[r2SCAN+rVV10] wurtzite cadmium sulfide, molybdenum at an interstitial site (remark: this charge state isn't settled): r_min(Mo–S), charge state q = +2 = 2.62 angstrom